Computed values

1. TiW (P21/m), under biaxial strain of +1% in the (001) plane: PET-MAD-S 1.6 (machine-learned potential) (remark: without LO-TO splitting) highest Γ-point phonon frequency 253 1/cm
2. O3-KCrS2, magnetic ordering: ferromagnetic: LDA+U maximum spin magnetic moment on a single atom 3.024 μB; vs measured: KCrS2 (R-3m): ordered moment = 3.04 μB (for Cr, powder neutron diffraction)